We ran HSE06 on BeCuAgCl<sub>4</sub> [I-4] and found that its theoretical electronic band gap is 3.78 eV.

We ran PBEsol on Sc3Zn2In [P4/mmm] and found that its electronic density of states near the Fermi level (within about 0.2 eV) is 0.799 states/eV per atom, its G<sub>Hill</sub> is 45.39 GPa, its aggregate Young's modulus Y (VRH) is 114.7 GPa, its elastic stiffness coefficient c<sub>11</sub> is 116.6 GPa, its elastic stiffness coefficient c<sub>12</sub> is 57.74 GPa and its elastic stiffness coefficient c<sub>13</sub> is 68.27 GPa.

When the (001) face of RuRhTe<sub>4</sub> [P2<sub>1</sub>/c] (12.8 Å thick layer) is calculated with LDA, the electronic density of states near the Fermi level (within about 0.2 eV) is 0.476 states/eV per atom.

When TaNb<sub>6</sub>MoC<sub>4</sub> [P3m1] is calculated with r2SCAN, the unit-cell edge length a is 3.123 Å and the length of lattice vector c is 19.70 Å.

When a neutral vacancy on the La sublattice in La<sub>2</sub>Ni<sub>2</sub>Ga [Cmmm] (30-atom supercell) is calculated with rev-vdW-DF2, the electronic density of states near the Fermi level (within about 0.4 eV) is 0.772 states/eV per atom.

We ran r2SCAN on the (100) face of MoIr<sub>4</sub>Cu<sub>3</sub>Al<sub>4</sub> [C2] (4.1 Å thick layer) and found that its workfunction is 4.70 eV.

We ran PBEsol on Na<sub>3</sub>SbO<sub>4</sub> [P4<sub>1</sub>22] and found that its enthalpy of formation is -1.69 eV/atom. When Na3SbO4 (phase not stated) is measured, the formation enthalpy is -352 kcal/mol, or -1.91 eV/atom (298 K).

We ran MACE-MPA-0 (machine-learned potential) on a neutral vacancy on the Sn sublattice in Ag<sub>6</sub>SnSb [P4/mmm] (32-atom supercell, referenced to the pure elements) and found that its ΔE<sub>f</sub> is 0.84 eV.

We ran r2SCAN+rVV10 on WP<sub>2</sub> [C2/m] and found that its electronic density of states near the Fermi level (within about 0.4 eV) is 0.295 states/eV per atom.

We ran r2SCAN+D3(BJ)-ATM+SOC on Na at the Cu position in L21 TiCu<sub>2</sub>Al (1-in-16 replacement) and found that its electronic density of states near the Fermi level (within about 0.4 eV) is 0.422 states/eV per atom.

We ran PBEsol on a neutral Pd interstitial in Pd5HgSe [P4/mmm] (28-atom cell) and found that its electronic density of states near the Fermi level (within about 0.4 eV) is 0.479 states/eV per atom.

When Pb<sub>6</sub>S<sub>2</sub>Se<sub>3</sub>Te [P-3m1] is calculated with LC-ωPBE, the theoretical width of the largest electronic gap close to E<sub>F</sub> is 4.398 eV and the theoretical gap between the highest occupied and lowest unoccupied levels is 4.398 eV.

When a (110)-oriented film of Zr<sub>3</sub>AlN (≈10-Å-thick layer) is calculated with LDA, the workfunction is 2.83 eV.

When a neutral Ni-on-Ga antisite defect (12-fold site) in UNiGa<sub>5</sub> [P4/mmm] (28-atom supercell, referenced to the pure elements) is calculated with LDA (remark: not the ground state; doubtful: it includes the strain energy of another functional's geometry), the ΔE<sub>f</sub> is 0.55 eV.

When neutral interstitial B in Sc<sub>2</sub>NO [R-3m] (28-atom supercell) is calculated with PBEsol, the electronic density of states near the Fermi level (within about 0.4 eV) is 0.210 states/eV per atom.

When Ta2RuNiSi2 [R3m] is calculated with HSE06, the theoretical width of the largest electronic gap close to E<sub>F</sub> is 1.268 eV and the theoretical gap between the highest occupied and lowest unoccupied levels is 1.268 eV.

We ran r2SCAN0 on CaH<sub>4</sub>O<sub>2</sub>Cl<sub>2</sub> [C2/m] and found that its lowest photon energy hν with α ≥ 10 μm⁻¹ is 8.547 eV, its R(589 nm) is 4.141 %, its optical constant n at 589 nm is 1.511, its k (589 nm) is 0.000, its optical constant n at 193 nm is 1.654 and its k (193 nm) is 0.000.

We ran PBEsol on Ni<sub>2</sub>SnO<sub>4</sub> [Fd-3m] and found that its volume per atom is 11.0 Å³/atom.

When the (110) face of Y<sub>5</sub>InSe<sub>4</sub> [I4/m] (12.9 Å thick layer) is calculated with r2SCAN, the E<sub>surf</sub> is 0.77 J/m2.

We ran HSE06 on Rb<sub>13</sub>Ba<sub>2</sub>Au<sub>5</sub>Br<sub>10</sub> [P1] (dopants close together) and found that its theoretical width of the largest electronic gap close to E<sub>F</sub> is 3.045 eV and its theoretical gap between the highest occupied and lowest unoccupied levels is 0.000 eV.

We ran HSE06+D3(BJ) on a nanosheet of Hf<sub>5</sub>S<sub>7</sub>Se<sub>3</sub> [Cm] (2 ML) and found that its theoretical direct gap E<sub>g</sub>,dir is 1.753 eV and its hole effective mass (harmonic mean over directions) is 0.251 m_0.

We ran HSE06+D3 on TiCl2 [C2/m] and found that its theoretical electronic band gap is 0.88 eV.

We ran HSE06 on Cs<sub>2</sub>HgTe<sub>2</sub> [Ibam] and found that its theoretical electronic band gap is 2.23 eV.

We ran vdW-DF2 on PtNi<sub>5</sub>Al<sub>6</sub> [P4/mmm] and found that its electronic density of states near the Fermi level (within about 0.4 eV) is 0.399 states/eV per atom.

We ran r2SCAN on Fe substituting for Al in L12 TiAl3 [Pm-3m] (1 in 24) and found that its unit-cell edge length a is 3.943 Å, its ⟨d⟩ from the doped site to its 12 NNs is 2.743 Å and its relative variation of the volume per atom is -1.000 %.

When CaPdCuZn [R3m] is calculated with r2SCAN+D3(BJ), the theoretical electronic band gap is 0.00 eV.

We ran HSE06 on the (100) face of Li<sub>2</sub>SrAsH [Cmcm] (4.2 Å thick layer) and found that its theoretical direct gap E<sub>g</sub>,dir is 2.086 eV.

When Hf3PtAl3Ge2 [P31m] is calculated with PBEsol, the electronic density of states near the Fermi level (within about 0.4 eV) is 0.620 states/eV per atom.

When Te at the Se position (site 8 of 8) in TaW<sub>2</sub>MoSe<sub>8</sub> [Cm] (x_Te = 3.12%) is calculated with r2SCAN+D3(BJ), the electronic density of states near the Fermi level (within about 0.4 eV) is 0.231 states/eV per atom.

When Sn at the Al position (11-fold site) in delta-Al<sub>3</sub>Ni<sub>2</sub> [P-3m1] (1-in-18 replacement) is calculated with r2SCAN+SOC, the electronic density of states near the Fermi level (within about 0.4 eV) is 0.253 states/eV per atom.

We ran r2SCAN on WRu12 [Im-3] and found that its unit-cell edge length a is 7.174 Å, its mass density is 12.56 g/cm3, its avg. NN distance r<sub>NN</sub> is 2.591 Å and its minimum nearest-neighbour distance is 2.586 Å.

We ran HSE06 on the (11-20) face of PtNiAgAl<sub>3</sub> [P3m1] (4.3 Å thick layer) (remark: doubtful: it includes the strain energy of another functional's geometry) and found that its E<sub>surf</sub> is 1.50 J/m2.